At the PET-OMAD-S (machine-learned potential) level, w-BN ([1-100], [11-20] shear strain component = +1.12%) shows a lowest optical phonon frequency at Γ (imaginary shown as negative) of 444.2 1/cm. At the PW91 level, CuPt-ordered InP0.5As0.5 (+3% biaxial strain parallel to (0001), zero out-of-plane strain) shows a lowest optical phonon frequency at Γ (imaginary shown as negative) of 50.10 1/cm.